CdAg₂SiSSe₃ (Cm, no. 8)
functional: MACE-MPA-0 (machine-learned potential)
remark: without LO-TO splitting
highest zone-center phonon: 428 cm-1

Sc5RhAu4 (P4/mmm)
functional: PET-OMat-S (machine-learned potential)
remark: without LO-TO splitting
highest zone-center phonon: 272 cm-1

Rb₂Cd₂PBi (P4mm, no. 99)
functional: GGA-PBEsol
remark: without LO-TO splitting
highest zone-center phonon: 210 cm-1

Ca2Cu2Cr2TeS5 (Pm)
functional: GGA-PBEsol
remark: without LO-TO splitting
highest zone-center phonon: 322 cm-1